compound & system & method & remark & ¹⁷⁷Hf HFC principal value A$_{ii}$ (lowest in magnitude) [MHz] & intermediate-magnitude principal value of the ¹⁷⁷Hf hyperfine tensor [MHz] & largest-magnitude principal value of the ¹⁷⁷Hf hyperfine tensor [MHz] \\
\hline
m-hafnia & pair made of oxygen-site nitrogen and the hydrogen interstitial (N$_{\mathrm{O}}$–H$_{\mathrm{i}}$), charge +1, spin 1/2, on the O site with 3 Hf at a mean 2.08 Å, about C1 symmetry, nucleus: Hf with 6 O at 2.05 to 2.24 Å and 1 N at 2.17 Å, 2.17 Å from the atom with the most spin & HSE06 & this charge is never the stable one; the isotropic part lacks core polarization & -16.0 & -16.8 & -17.5 \\